Simulation summary

HfTaIr₂ (space group Pm) by DFT (PBEsol) → V/N 16.8 Å³ per atom
Mo₂Ru₃Ni (space group P3m1) by r2SCAN+rVV10 → DOS within ~0.2 eV of EF 1.008 states/eV per atom